MACE-MPA-0 (machine-learned potential) run on BaMg2Cu (R3m) finished: elastic constant C44 = 12.31 GPa, Poisson's ratio (Hill average) = 0.282, longitudinal speed of sound in a polycrystal = 3.434 km/s, transverse speed of sound in a polycrystal = 1.891 km/s, elastic Debye temperature = 202.1 K
PET-OMat-S (machine-learned potential) run on CdSnZn2Te4 (I-4) (remark: doubtful: the cell is unstable against strain in DFT) finished: elastic constant C44 = 8.01 GPa, Poisson's ratio (Hill average) = 0.408, longitudinal speed of sound in a polycrystal = 2.891 km/s, transverse speed of sound in a polycrystal = 1.137 km/s, elastic Debye temperature = 117.2 K
DFT (PBEsol) run on cubic ordered Mg0.25Hg0.75S (P-43m) finished: elastic constant C44 = 24.01 GPa, Poisson's ratio (Hill average) = 0.377, longitudinal speed of sound in a polycrystal = 3.567 km/s, transverse speed of sound in a polycrystal = 1.587 km/s, elastic Debye temperature = 183.0 K
PET-MAD-S 1.6 (machine-learned potential) run on trigonal Zn5BeSe6 (P3m1) finished: elastic constant C44 = 26.68 GPa, Poisson's ratio (Hill average) = 0.284, longitudinal speed of sound in a polycrystal = 4.505 km/s, transverse speed of sound in a polycrystal = 2.473 km/s, elastic Debye temperature = 293.6 K
PET-OMAD-S (machine-learned potential) run on tetragonal AlTa8 (I4/mmm) finished: elastic constant C44 = 66.02 GPa, Poisson's ratio (Hill average) = 0.401
DFT (PBEsol) run on MgW2Si2 (P4/mbm) finished: elastic constant C44 = 133.6 GPa, Poisson's ratio (Hill average) = 0.264, longitudinal speed of sound in a polycrystal = 5.712 km/s, transverse speed of sound in a polycrystal = 3.236 km/s, elastic Debye temperature = 439.8 K